Simulation summary

r2SCAN shifted to the HSE06 gap gives LiCuP2O6 [C2/c, #15] an onset of direct absorption at 1 per μm of 4.83 eV, a calculated onset above band gap of 0.75 eV, an onset of direct absorption at 10 per μm of 7.09 eV, a direct absorption at 589 nm of 0.00 per μm and an efficiency of an ideal solar cell 0.5 μm thick by direct absorption of 0.0 %.

r2SCAN+rVV10 shifted to the HSE06 gap predicts that molybdite (molybdic oxide) has an onset of direct absorption at 1 per μm of 4.29 eV, a calculated onset above band gap of 1.01 eV, an onset of direct absorption at 10 per μm of 4.42 eV, a direct absorption at 589 nm of 0.00 per μm and an efficiency of an ideal solar cell 0.5 μm thick by direct absorption of 0.0 %.

r2SCAN shifted to the HSE06 gap gives Cs2Cu(CO3)2 [Fdd2] an onset of direct absorption at 1 per μm of 3.68 eV, a calculated onset above band gap of 0.06 eV, an onset of direct absorption at 10 per μm of 3.68 eV, a direct absorption at 589 nm of 0.00 per μm and an efficiency of an ideal solar cell 0.5 μm thick by direct absorption of 0.5 %.

r2SCAN+rVV10 shifted to the HSE06 gap predicts that C7H16N2O4 [P21] has an onset of direct absorption at 1 per μm of 6.94 eV, a calculated onset above band gap of 0.65 eV, an onset of direct absorption at 10 per μm of 7.70 eV, a direct absorption at 589 nm of 0.00 per μm and an efficiency of an ideal solar cell 0.5 μm thick by direct absorption of 0.0 %.